- unsupported 8-cation-layer (101) slab cleaved from ferroelectric o-HfO2 (Pca21), polar axis: c, cell area: 36 Å², adsorbed H2O: 3 per face, H⁺ moved from positive to negative face: 1: r²SCAN+rVV10 (remark: not checked against measurements; some molecules are loosely bound and turn easily; sensitive to the arrangement of H; the k-mesh can miss a band edge) Eea relative to the bulk conduction-band edge (positively polarised face) 1.95 eV, E_vac − E_CBM(bulk) at the negative polar face 0.95 eV
- vacuum-separated ZrO2 (112) slab containing 8 cation planes and constructed from the tetragonal structure (space group P42/nmc), 3.6 × 3.6 × 5.2 Å cell setting, +1.5% equibiaxial strain, adsorbate-free: HSE06 on r²SCAN+rVV10 geometries (remark: not checked against measurements; it may have no barrier to the lower form; only metastable; the k-mesh can miss a band edge) EA (bulk band edge, mean of both faces) 2.15 eV
- unsupported 12-cation-layer (010) slab cleaved from ferroelectric o-Hf0.5Zr0.5O2 (Pca21), P ∥ c, alternating Hf/Zr planes, unpassivated: one-shot HSE06 on r²SCAN+rVV10 orbitals and geometries (remark: not checked against measurements; the k-mesh can miss a band edge) EA (bulk band edge, mean of both faces) 2.58 eV